Calculated properties

According to r²SCAN, Mn3Ni2Be20Al5 (C2) (remark: the magnetic order is undecided) has a largest atomic moment of 2.62 μB, a magnetisation of 0.13 T and a size of the spin polarisation at Fermi level of 18 %. At the r²SCAN level, the (100) surface of Ba2Ge (Pnma) shows a surface energy of 0.51 J/m2. At the r²SCAN level, ScNb$_3$Fe$_8$ (R3m) shows a calculated band gap of 0.00 eV. At the r2SCAN+U+rVV10 level, ZnSbF$_6$ (P$\bar{1}$) (no spin) shows a calculated least direct gap of 4.16 eV. According to r2SCAN+rVV10, NbAs$_3$O$_3$ (P2$_1$) (no spin) has a volume of 17.1 Å³/atom. At the r2SCAN+rVV10 level, the (100) Bi$_4$Fe$_2$O$_9$ surface (C2) shows a surface energy of 0.87 J/m2. According to r2SCAN+rVV10, FeNi2Bi (P-1) (remark: the magnetic order is undecided) has a largest atomic moment of 3.13 μB, a magnetisation of 0.74 T, a size of the spin polarisation at Fermi level of 49 % and a lead of parallel spins over the best other order of 0.0 meV per magnetic atom. At the r2SCAN+U level, MgAs$_2$O$_6$ (P$\bar{3}$1m) shows a density of 5.00 g/cm³. According to r²SCAN, Ag$_2$PtZrO$_5$ (Pnma) has a magnetic moment of 0.00 μB/atom. At the r²SCAN level, LiTaNb$_2$N$_4$ (Pnnm) shows a volume of 10.1 Å³/atom. At the r2SCAN+U level, the (100) NaCr$_2$Tc$_4$O$_5$F$_{13}$ surface (C2) (remark: may be polar) shows a surface energy of 0.93 J/m2. According to PET-MAD, harmonic, on a structure that the potential relaxed and DFT didn't, Ta7Si (C2/m) has a lowest optical phonon at Γ (negative if imaginary) by a learned potential of 16 cm⁻¹, a highest phonon at Γ without the LO shift by a learned potential of 393 cm⁻¹, a lowest phonon among the waves that double the cell (negative if imaginary) by a learned potential of 7 cm⁻¹, a most imaginary phonon (negative, or 0 if there is none) by a learned potential of 0 cm⁻¹, a top of the phonon spectrum by a learned potential of 393 cm⁻¹ and a mean phonon frequency by a learned potential of 148 cm⁻¹. At the r²SCAN level, Ni$_4$Si$_3$ (Pnma) (no spin) shows a formation energy of -0.47 eV/atom. According to r2SCANh, TiTa$_2$ON$_4$ (Pmma) has a calculated band gap of 2.00 eV. At the r²SCAN level, Zr7N8 (P-1) shows a density of 6.57 g/cm³, an energy above competing phases of 3 meV/atom, a cohesive energy of 7.09 eV/atom and a states at Fermi level of 0.23 per eV per atom. At the r²SCAN level, Hf$_4$NiB (P2$_1$/m) shows a calculated band gap of 0.00 eV. According to r²SCAN, VNiB (Pnma) has a shear modulus of 179 GPa and a Young's modulus of 443 GPa. According to an optimally tuned hybrid (PBE-based), Cs3In5Ga4 (I-4m2) has a tuned share of exact exchange at short range of 14.5 % and a spread of the Wannier function that it's tuned on of 7.01 Å². According to r²SCAN, Re$_6$Mn$_{23}$ (Fmm2) has a shear modulus of 79 GPa and a Young's modulus of 192 GPa. At the r2SCAN+rVV10 level, the (102) In$_2$SnTe surface (I$\bar{4}$2d) shows a surface energy of 0.52 J/m2. According to HSE, GaTcO4 (I41md) has a calculated band gap of 0.00 eV. According to HSE, LiAgSn$_2$F$_{10}$·2H$_2$O (P1) has a calculated band gap of 4.30 eV. At the r²SCAN level, K$_3$Cu$_8$Co$_2$S$_8$ (I4/mmm) shows a density of 4.50 g/cm³, a cohesive energy of 3.75 eV/atom and a states at Fermi level of 0.432 per eV per atom. According to r²SCAN, the (211) Co$_6$RhPt surface (Fm$\bar{3}$m) has a surface energy of 2.42 J/m2. At the r2SCAN+rVV10 level, BiZn2Mn2GaTe4 (R3m) shows a magnetic moment of 0.00 μB/atom. According to r2SCAN+U, Cu$_5$Co$_{13}$O$_{24}$ (Cm) has a volume of 9.3 Å³/atom. At the r²SCAN level, the (112) W$_2$Al$_4$Si surface (C2/m) shows a surface energy of 1.84 J/m2. According to r²SCAN, Zr$_2$Nb$_2$C$_3$ (C2/m) has a bulk modulus of 206 GPa. According to r²SCAN, Cu$_3$MoO$_6$ (P$\bar{1}$) has a formation energy of -1.26 eV/atom. According to r2SCAN+rVV10, Ti$_3$InBi (P4/nmm) has a density of 7.51 g/cm³, a cohesive energy of 4.20 eV/atom and a states at Fermi level of 0.635 per eV per atom. According to r²SCAN, ZnGeO$_2$ (Pca2$_1$) has a volume of 14.3 Å³/atom. According to r²SCAN, Li3NbO3 (P3) has a magnetic moment of 0.00 μB/atom.